Calculated properties

wurtzite AlN doped with Zr (6.25% of cation sites), charge-compensated by cation vacancies (2.08% of cation sites), (0001) film, +1% biaxial strain, one Al$_{44}$Zr$_3$N$_{48}$ SQS, single-domain by DFT-PBEsol (remark: not checked against measurements) => piezoelectric coefficient e$_{33}$ 2.38 C m⁻², piezoelectric coefficient e$_{31}$ -0.60 C m⁻², piezoelectric coefficient e$_{15}$ -0.24 C m⁻², piezoelectric modulus e$_{31}$,f of a laterally clamped film -1.58 C m⁻²
wurtzite GaN with Y on 33.3% of the cation sites, (0001) film at +2% biaxial strain, one quasi-random Ga32Y16N48 cell, single domain by r2SCAN+rVV10 (remark: not checked against measurements) => piezoelectric coefficient e$_{33}$ 2.15 C m⁻², piezoelectric coefficient e$_{31}$ -0.56 C m⁻², piezoelectric coefficient e$_{15}$ -0.23 C m⁻², piezoelectric modulus e$_{31}$,f of a laterally clamped film -1.70 C m⁻²
wurtzite AlN with Mg on 25% of the cation sites and V on 12.5% of the cation sites, stress-free, one quasi-random Al30Mg12V6N48 cell, single domain by DFT-r2SCAN (remark: not checked against measurements; the gap is narrow, which makes responses unsure) => piezoelectric coefficient e$_{33}$ 1.64 C m⁻², piezoelectric coefficient e$_{31}$ -0.51 C m⁻², piezoelectric coefficient e$_{15}$ -0.19 C m⁻², piezoelectric modulus e$_{31}$,f of a laterally clamped film -1.22 C m⁻²
polar Pca2₁ HfO$_2$ with cation-site fractions of 12.5% Ga and 12.5% Ta, fully relaxed, one Hf$_{24}$Ga$_4$Ta$_4$O$_{64}$ special quasirandom structure (SQS), single-domain, x_1 along the long axis and x_3 along P, with P referenced to fluorite by DFT-PBEsol (remark: not checked against measurements; functionals disagree widely) => piezoelectric coefficient e$_{33}$ -1.72 C m⁻²